Crystal & Case & Theory & Remark & Peak cross-section of the O K-edge absorption (1st of 3 peaks) [Mb] & Peak cross-section of the O K-edge absorption (2nd of 3 peaks) [Mb] & Peak cross-section of the O K-edge absorption (3rd of 3 peaks) [Mb] \\
\hline
amorphous InGaZnO4 & O atom (neighbours Zn at 1.96 Å (which has 4 O), Ga at 2.03 Å (5 O), In at 2.13 Å (5 O), In at 2.29 Å (6 O); 2.71 Å from the defect) at an O vacancy (charge +2; the missing O was bonded to 1 In, 1 Ga and 2 Zn; nearest metals Zn at 2.2 Å, Zn at 2.4 Å, In at 2.4 Å, Ga at 3.0 Å and In at 3.6 Å), 1 eV broadening, energy scale calibrated to ZnO's measured peak & LAK with a full core hole on r2SCAN geometries & not checked against measurements; a learned potential made the glass; includes a lasting rearrangement of the glass & 1.08 & 0.51 & 0.56 \\